crystal & space group & system & method & remark & result \\
\hline
Cu$_{3}$Ag$_{3}$Ru$_{2}$ & C2/m, #12 & - & PBEsol+DMFT & - & largest lasting moment of a d shell in the paramagnet 0.409 μB; largest instantaneous moment of a d shell 1.618 μB; mass enhancement of the quasiparticles 1.324 \\
Ni$_{7}$Pt$_{3}$Fe$_{4}$ & P4/mmm, #123 & point defect $\mathrm{Co_{Fe}}$ (site 2 of 2), 25% Co & PBEsol+DMFT & - & largest lasting moment of a d shell in the paramagnet 2.452 μB; largest instantaneous moment of a d shell 2.728 μB \\
FeNbGe2 & P4/nmm & - & PBEsol+DMFT & - & largest lasting moment of a d shell in the paramagnet 1.939 μB; largest instantaneous moment of a d shell 2.396 μB \\
Ca3MnNiO6 & R-3c & - & PBEsol+DMFT & not the ground state & largest lasting moment of a d shell in the paramagnet 2.927 μB; largest instantaneous moment of a d shell 3.123 μB \\
chalcopyrite SnZnAs$_{2}$ & - & point defect $\mathrm{Nb_{Sn}}$, 1 in 8 & PBEsol+DMFT & - & largest lasting moment of a d shell in the paramagnet 0.911 μB; largest instantaneous moment of a d shell 1.845 μB \\
FeSc$_{3}$C$_{3}$ & Cmcm, #63 & - & PBEsol+DMFT & - & largest lasting moment of a d shell in the paramagnet 0.467 μB; largest instantaneous moment of a d shell 1.766 μB \\
Fe$_{4}$TiMg & F$\bar{4}$3m, #216 & point defect $\mathrm{Zn_{Mg}}$, 1 in 4 & PBEsol+DMFT & - & largest lasting moment of a d shell in the paramagnet 1.215 μB; largest instantaneous moment of a d shell 2.108 μB \\
PdNb$_{4}$Ta$_{5}$ & P4/mmm, #123 & neutral point defect $\mathrm{V_{Ta}}$ (next to 8 Nb and 6 Ta), 40-atom cell & PBEsol+DMFT & - & largest lasting moment of a d shell in the paramagnet 0.128 μB; largest instantaneous moment of a d shell 1.747 μB \\
FeAsO$_{4}$ & Pmn2$_{1}$, #31 & - & PBEsol+DMFT & not the ground state & largest lasting moment of a d shell in the paramagnet 4.715 μB; largest instantaneous moment of a d shell 4.742 μB \\
HfNi4P2 & P42/mnm & neutral P-on-Ni antisite, 28-atom cell & PBEsol+DMFT & - & largest lasting moment of a d shell in the paramagnet 0.063 μB; largest instantaneous moment of a d shell 0.998 μB \\
GaCo$_{2}$Y$_{2}$ & C2/m, #12 & - & PBEsol+DMFT & - & largest lasting moment of a d shell in the paramagnet 0.300 μB; largest instantaneous moment of a d shell 1.450 μB \\
FeSc$_{2}$Si$_{2}$ & C2/m, #12 & - & PBEsol+DMFT & - & largest lasting moment of a d shell in the paramagnet 0.236 μB; largest instantaneous moment of a d shell 1.729 μB; mass enhancement of the quasiparticles 1.159 \\
Ir$_{4}$CrV$_{3}$Ti$_{8}$ & Pm$\bar{3}$m, #221 & - & PBEsol+DMFT & - & largest lasting moment of a d shell in the paramagnet 1.317 μB; largest instantaneous moment of a d shell 2.244 μB; mass enhancement of the quasiparticles 1.951 \\
Sn$_{4}$Ga$_{2}$Mn$_{6}$Y & P6/mmm, #191 & - & PBEsol+DMFT & - & largest lasting moment of a d shell in the paramagnet 2.305 μB; largest instantaneous moment of a d shell 2.857 μB \\
Rh$_{3}$MnMg$_{2}$ & P4/mmm, #123 & neutral point defect $\mathrm{V_{Mn}}$, 24-atom cell & PBEsol+DMFT & - & largest lasting moment of a d shell in the paramagnet 3.578 μB; largest instantaneous moment of a d shell 3.739 μB \\
MnW$_{2}$B$_{2}$ & P4/mbm, #127 & neutral point defect $\mathrm{O_{i}}$, 30-atom cell & PBEsol+DMFT & not the ground state & largest lasting moment of a d shell in the paramagnet 1.725 μB; largest instantaneous moment of a d shell 2.409 μB \\
Fe$_{3}$Si & Fm$\bar{3}$m, #225 & point defect $\mathrm{Cu_{Si}}$, 12.5% Cu & PBEsol+DMFT & - & largest lasting moment of a d shell in the paramagnet 2.292 μB; largest instantaneous moment of a d shell 2.576 μB \\
InAgNi$_{4}$ & F$\bar{4}$3m, #216 & point defect $\mathrm{Co_{Ni}}$, 1 in 16 & PBEsol+DMFT & - & largest lasting moment of a d shell in the paramagnet 1.023 μB; largest instantaneous moment of a d shell 1.655 μB \\
Co$_{3}$Rh & P4/mmm, #123 & (1 1 0) surface, 3.6 Å film & PBEsol+DMFT & - & largest lasting moment of a d shell in the paramagnet 1.328 μB; largest instantaneous moment of a d shell 1.798 μB; mass enhancement of the quasiparticles 3.963 \\
Al$_{5}$IrFe$_{4}$ & P4/mmm, #123 & (1 1 0) surface, 6.1 Å film & PBEsol+DMFT & - & largest lasting moment of a d shell in the paramagnet 1.460 μB; largest instantaneous moment of a d shell 2.108 μB; mass enhancement of the quasiparticles 2.745 \\
InNbO4 & P2/c & - & PBEsol+DMFT & - & largest lasting moment of a d shell in the paramagnet 0.017 μB; largest instantaneous moment of a d shell 1.354 μB \\
B20 CoSi & P2$_{1}$3, #198 & point defect $\mathrm{Bi_{Co}}$, 1 in 16 & PBEsol+DMFT & - & largest lasting moment of a d shell in the paramagnet 0.095 μB; largest instantaneous moment of a d shell 1.339 μB \\
AlCrGa$_{2}$O$_{6}$ & R3, #146 & - & PBEsol+DMFT & - & largest lasting moment of a d shell in the paramagnet 2.936 μB; largest instantaneous moment of a d shell 3.066 μB \\
Mn2RuZnN & P4/mmm & neutral N vacancy, 40-atom cell & PBEsol+DMFT & - & largest lasting moment of a d shell in the paramagnet 3.282 μB; largest instantaneous moment of a d shell 3.507 μB \\
Co$_{2}$NiSe$_{4}$ & C2/m, #12 & (0 1 0) surface, 3.5 Å film & PBEsol+DMFT & - & largest lasting moment of a d shell in the paramagnet 0.307 μB; largest instantaneous moment of a d shell 1.524 μB; mass enhancement of the quasiparticles 1.378 \\
2H-CuAlO2 & P63/mmc & - & PBEsol+DMFT & - & largest lasting moment of a d shell in the paramagnet 0.000 μB; largest instantaneous moment of a d shell 0.364 μB \\
Pd$_{9}$Mg$_{2}$Ca & P4/mmm, #123 & - & PBEsol+DMFT & - & largest lasting moment of a d shell in the paramagnet 0.058 μB; largest instantaneous moment of a d shell 0.551 μB \\
AlOs & - & (110)-oriented film, about 11 Å thick, with Ru for the outermost Os & PBEsol+DMFT & - & largest lasting moment of a d shell in the paramagnet 0.190 μB; largest instantaneous moment of a d shell 1.460 μB; mass enhancement of the quasiparticles 1.135 \\
MnRbCl$_{2}$Br & I4/mcm, #140 & - & PBEsol+DMFT & - & largest lasting moment of a d shell in the paramagnet 4.837 μB; largest instantaneous moment of a d shell 4.853 μB \\
Ga$_{2}$Fe$_{5}$Si & I4/mmm, #139 & - & PBEsol+DMFT & - & largest lasting moment of a d shell in the paramagnet 2.122 μB; largest instantaneous moment of a d shell 2.464 μB \\
Ni$_{5}$PtFe & R3m, #160 & point defect $\mathrm{Co_{Ni}}$ (site 3 of 5), 20% Co & PBEsol+DMFT & - & largest lasting moment of a d shell in the paramagnet 2.136 μB; largest instantaneous moment of a d shell 2.540 μB \\
Pt$_{8}$Co & I4/mmm, #139 & - & PBEsol+DMFT & - & largest lasting moment of a d shell in the paramagnet 1.758 μB; largest instantaneous moment of a d shell 1.985 μB \\